DFT results

Mo growth on Mo(110) by thermal ALD, half-cycle A: MoOF<sub>4</sub>, half-cycle B: SiH<sub>4</sub>, doses: 10 Pa for 2 s then 100 Pa for 10 s, with 5 s purges; a mean-field microkinetic model on optB88-vdW//rev-vdW-DF2 (worse than guessing on published processes) (remark: this model missed its lab check; some by-products' volatility is assumed; near this end, the outcome rests on a by-product's vapour pressure, which is very unsure; near this end, the cycles swing, perhaps falsely, and their mean is taken); T<sub>low</sub> of the atomic layer deposition window, scanned from 50 to 400 °C: 75 °C
elementary step ScCl<sub>3</sub>* → ScCl<sub>2</sub>* + Cl* at the Al/Sc-terminated (111) surface of Al<sub>3</sub>Sc; harmonic transition-state theory on RPBE//rev-vdW-DF2; log10(k<sub>f</sub>/s⁻¹) at 200 °C: 5.2; log10(k<sub>f</sub>/s⁻¹) at 300 °C: 6.5; log10(k<sub>f</sub>/s⁻¹) at 400 °C: 7.5; lg(k<sub>rev</sub>/s⁻¹) at 300 °C, site-normalised, unit coverages: 12.2; base-10 logarithm of the reactive sticking coefficient at 300 °C: 0.0
a-Al<sub>2</sub>O<sub>3</sub> (7.2 OH/nm²), C atom (in CH3; bonded to 3 H, and to O of the surface) of reacted CH2 (turned into CH3 (with H from the slab, on O)), adsorbate coverage of 0.90 per nm²; r2SCAN ΔSCF on r2SCAN+rVV10 geometries (remark: one small patch, and a learned potential made the glass; the surface is metastable, as it has a lower form; other products may be lower); C 1s XPS binding energy referred to the vacuum level of the surface before adsorption and calibrated to a single measured peak: 291.71 eV
zinc-blende SiGe (space group F-43m), vacancy of Si next to interstitial F, an ordered alloy, net spin 0 μB at charge +1 and 1 μB at charge 0; DFT-HSE06 (remark: the same atoms are lower as another defect); configuration coordinate displacement ΔQ for the +1/0 transition: 3.67 amu^½ Å; largest shift in atomic position between the relaxed +1 and 0 charge states: 0.44 angstrom